Simulation summary

According to r2SCAN+rVV10 with HSE06 band edges, a trirutile MgSb2O6(100)/tetragonal BaS3(001) stack has a valence offset (film less substrate) of -2.72 eV and a conduction offset (film less substrate) of -1.90 eV. According to r2SCAN+rVV10 with HSE06 band edges, a cubic ZnSe(110)/cubic Si(110) stack has a valence offset (film less substrate) of -0.966 eV and a conduction offset (film less substrate) of 0.259 eV. Measurements on the interface of Si with ZnSe find a valence band offset of 1.25 eV (Si's edge is the higher, amorphous Si on cleaved ZnSe, photoemission) and a conduction band offset of 0.22 eV (ZnSe's edge is the higher, amorphous Si on cleaved ZnSe, photoemission).